{"compound": "Fe4YSi2", "space_group": "Pnnm", "method": "DFT (r2SCAN)", "stiffness coefficient c11 [GPa]": 181, "stiffness coefficient c12 [GPa]": 87.6, "stiffness coefficient c13 [GPa]": 120, "stiffness coefficient c22 [GPa]": 240, "stiffness coefficient c23 [GPa]": 61.0, "stiffness coefficient c33 [GPa]": 265}
{"compound": "Hf6BP2", "space_group": "P-62m", "method": "DFT (r2SCAN)", "DOS at the Fermi level [per eV per atom]": 0.22}
{"compound": "CrLiK2H6", "space_group": "P-3m1", "method": "DFT (r2SCAN)", "net spin moment [μB/atom]": 0.00}
{"compound": "SnZnMg14", "space_group": "P-6m2", "method": "DFT (r2SCAN)", "zz component of the Zn electric-field-gradient tensor in its principal axis system [×10²¹ V/m²]": -0.32, "asymmetry parameter of the electric field gradient at Zn": 0.00, "Zn NQCC (absolute value) [MHz]": 0.952, "highest ν_NQR(Zn) [MHz]": 0.286, "zz component of the Sn electric-field-gradient tensor in its principal axis system [×10²¹ V/m²]": 3.89, "asymmetry parameter of the electric field gradient at Sn": 0.00}
{"compound": "Zn2Rh2B", "space_group": "P4/mbm", "method": "DFT (r2SCAN)", "number of electrons in occupied 4d states per Rh atom": 8.5, "occupied Rh 4d band centre relative to E_F [eV]": -2.96, "number of electrons in occupied 3d states per Zn atom": 10, "occupied Zn 3d band centre relative to E_F [eV]": -7.37, "number of electrons in occupied 2p states per B atom": 2.5, "occupied B 2p band centre relative to E_F [eV]": -4.08}
{"compound": "TiHf3Sb2As2", "space_group": "P3m1", "method": "DFT (r2SCAN)", "ε″ (interband, 3 eV)": 15, "ε″ (interband, 5 eV)": 9.4}
{"compound": "Sr2CuAl2", "space_group": "Immm", "method": "DFT (r2SCAN)", "bandwidth of hyperbolic dispersion [eV]": 0.00, "interband ε_2 averaged over 800–2500 nm": 29}
{"compound": "Ga3FeY2", "space_group": "P6_3/mmc", "method": "DFT (r2SCAN)", "number of electrons in occupied 4p states per Ga atom": 2.4, "occupied Ga 4p band centre relative to E_F [eV]": -3.03}
{"compound": "HgPb2O2Br2", "space_group": "C2/m", "method": "r2SCAN+rVV10", "Bader volume averaged over Pb sites [Å3]": 23.5, "Bader volume averaged over Hg sites [Å3]": 21.0, "Bader volume averaged over O sites [Å3]": 13.4, "Bader volume averaged over Br sites [Å3]": 33.1}
{"compound": "GaAu2Cu5", "space_group": "I4/mmm", "method": "DFT (r2SCAN)", "Bader volume averaged over Cu sites [Å3]": 11.5, "Bader volume averaged over Au sites [Å3]": 18.3, "Bader volume averaged over Ga sites [Å3]": 12.8}
{"compound": "Mg5PdZn4", "space_group": "P4/mmm", "method": "DFT (r2SCAN)", "ω_p [eV]": 7.28, "Fermi velocity v_F (rms) [×10⁵ m/s]": 10.9, "interconnect figure of merit ρλ [×10⁻¹⁶ Ω m²]": 10.7, "plasma frequency along the direction where it is lowest [eV]": 6.59, "max. plasma freq. [eV]": 7.60, "ρ_0λ along the best axis [×10⁻¹⁶ Ω m²]": 9.99}
{"compound": "MnVP", "space_group": "P-62m", "method": "DFT (r2SCAN)", "stiffness coefficient c11 [GPa]": 301, "stiffness coefficient c12 [GPa]": 74.0, "stiffness coefficient c13 [GPa]": 108, "stiffness coefficient c33 [GPa]": 283, "stiffness coefficient c44 [GPa]": 131}